Computed values

ScAu2Ga7 (I4/mmm) / vdW-DF3-opt1 / density of states within about 0.2 eV of the Fermi level: 0.351 states/eV per atom